compound	symmetry	system	method	substitution energy E_sub [eV]
Al6IrLa	P4/mmm	germanium-for-aluminum substitution (9-fold site), 1 in 24	PET-MAD-S 1.6 (machine-learned potential)	0.5